First-principles data

compound  space group  theory  plasma frequency [eV]  rms Fermi velocity [×10⁵ m/s]  resistivity times mean free path [×10⁻¹⁶ Ω m²]  lowest plasma frequency [eV]  highest plasma frequency [eV]  resistivity times mean free path along best axis [×10⁻¹⁶ Ω m²]
Sc2Ir5Ge  Pbam  DFT (r2SCAN)  2.83  4.41  28.1  2.18  3.57  17.7